Computed values

Calculations on an O atom (neighbours Ga at 1.81 Å (which has 4 O), In at 2.09 Å (5 O), In at 2.15 Å (5 O), Zn at 2.37 Å (5 O)) in low-density a-InGaZnO4 model with ρ = 5.53 g·cm⁻³ (pristine, quenched model 8) with DFT (r2SCAN) (remark: not checked against measurements; a learned potential made the glass) yield an initial-state O 1s binding-energy shift (relative to its element's mean in the defect-free film) of 0.04 eV.
With transition-state theory on HSE06-D3(BJ)//r2SCAN+rVV10 with a CCSD(T) cluster correction, we obtain for the etch step (*O)2SiF2 + NH3(g) → (*O)SiF2(NH2) + *OH (NH3 breaking the Si-O back bond; once the site has reacted with 1 HF) on hydroxylated α-cristobalite SiO2(101) (4.9 OH/nm², single silanols) (1.63 nm² surface cell) (remark: r2SCAN+rVV10 missed its lab check on barriers) a log10 of the rate of crossing the barrier in s⁻¹ (from the gas at 1 Torr, per free site, 25 °C) of -15.0, a log10 of the rate of crossing the barrier in s⁻¹ (from the gas at 1 Torr, per free site, 250 °C) of -7.8, a log10 of the rate of crossing the barrier in s⁻¹ (from the gas at 1 Torr, per free site, 600 °C) of -3.8, a log10 of the rate constant of crossing the barrier in s⁻¹ (from the adsorbed state, 25 °C) of -15.0, a log10 of the rate constant of crossing the barrier in s⁻¹ (from the adsorbed state, 250 °C) of -3.5 and a log10 of the rate constant of crossing the barrier in s⁻¹ (from the adsorbed state, 600 °C) of 2.7.